wurtzite AlN (P63mc), Hf on Al's site next to Li on Al's site, charge +1, spin 1, about Cs symmetry, nucleus: Al with 4 N at 1.87 to 1.89 Å, 1.89 Å from the atom with the most spin, mean of 2 alike, the lower in isotropic coupling's size of 2 such
functional: HSE06
remark: the isotropic part lacks core polarization
principal ²⁷Al hyperfine coupling of smallest magnitude: -12.6 MHz
intermediate-magnitude principal value of the ²⁷Al hyperfine tensor: -14.2 MHz
principal ²⁷Al hyperfine coupling of largest magnitude: -14.6 MHz

180°-rotated CaBr<sub>2</sub> homobilayer of CdI<sub>2</sub> type in the AbC AcB stacking, registry given bottom first, anions in caps
functional: HSE06 on r²SCAN+rVV10 geometries
remark: not checked against measurements
theoretical VBM–CBM gap: 6.12 eV

T-phase (P42/nmc) HfO<sub>2</sub> (112) film with 8 layers of metal ions and vacuum on both sides, Miller indices referred to a 3.6 × 3.6 × 5.2 Å cell, 1 HCl adsorbed per 36 Å² surface cell on each side
functional: r²SCAN+rVV10
remark: not checked against measurements; the bare film is only metastable; it may have no barrier to the lower form; sensitive to the arrangement of H; only metastable
IP − IP_bare (each from the bulk valence band edge and averaged over both faces): 2.64 eV

Cu (Fm-3m), cleavage through a sheet of Ag on Cu sites in the (111) plane, 9.04 Ag per nm² or 1 per 2 primitive cells of the plane, neutral cell, cut between atomic planes 2.06 Å apart
functional: r²SCAN+rVV10 on r²SCAN geometries
remark: the same calculation in r2SCAN missed its lab check
change in relaxed work of separation per Ag atom (bulk-to-surface segregation energy, negative if embrittling): -0.48 eV
change in relaxed work of separation ΔW<sub>sep</sub>/W<sub>sep</sub>,0 relative to the pure crystal: -18.8 %

CoSi<sub>2</sub> (Fm-3m), randomly distributed Cl_Co substitutional defects, 12.1 defects per 100 lattice sites, i.e. 36% of the Co sublattice
functional: PBEsol
remark: the lattice partly rebuilt itself on relaxing; a cell changed shape, which a film might not allow; not fully relaxed
minimum Cl–Cl nearest-neighbor distance: 2.71 Å
shortest Cl–Co distance: 2.26 Å
shortest Cl–Si distance: 2.12 Å
minimum Co–Co nearest-neighbor distance: 2.76 Å
shortest Co–Si distance: 2.12 Å
minimum Si–Si nearest-neighbor distance: 2.28 Å

molybdenum thermal ALD on the Mo(111) surface by alternating Mo(C<sub>6</sub>H<sub>6</sub>)<sub>2</sub> and H<sub>2</sub>O pulses, doses: 10 Pa for 2 s then 100 Pa for 10 s, with 5 s purges
functional: a mean-field microkinetic model on r²SCAN+rVV10//rev-vdW-DF2 (worse than guessing on published processes)
remark: this model missed its lab check; the model has no sink for the precursor's carbon, so any that stays limits growth; saturation is unsure, as dense layers rebuild the surface
lowest deposition temperature within the ALD window, scanned from 50 to 400 °C: 375 °C

amorphous Ta<sub>2</sub>O<sub>5</sub> surface at a coverage of 4.7 OH per nm², C atom (bonded to 2 O and C) of intact adsorbed acetic acid, at a coverage of 0.79/nm²
functional: r²SCAN+rVV10
remark: one small patch, and a learned potential made the glass; the surface is metastable, as it has a lower form; at best metastable, as a reacted form is lower
smallest bond length d(C–O): 1.24 Å
largest bonded C–O distance: 1.31 Å
d_C-C: 1.49 Å
height h above the top non-H atom of the adsorbate-free slab: -1.4 Å

surface reaction CH<sub>3</sub>NC(CH<sub>2</sub>)NCH<sub>3</sub>* → CH<sub>3</sub>NC(CH<sub>2</sub>)NCH<sub>2</sub>* + H* over θ-CuAl<sub>2</sub>(101) (Al/Cu termination)
functional: RPBE//rev-vdW-DF2
E<sub>TS</sub> − E<sub>IS</sub>, with the adsorbed reactant as initial state: 1.12 eV